{"compound": "an O vacancy near the interface of orthorhombic Hf0.5Zr0.5O2(100) on amorphous Al2O3", "system": "0.7 Å into the amorphous Al2O3 from interface 1, at a site bonded to 2 Al + 1 Hf", "method": "r2SCAN", "remark": "one site in one model; a lower structure may be missing; the same calculation in HSE06 missed its lab check", "CTL (+2/+1) relative to the o-Hf0.5Zr0.5O2 VBM [eV]": 3.60}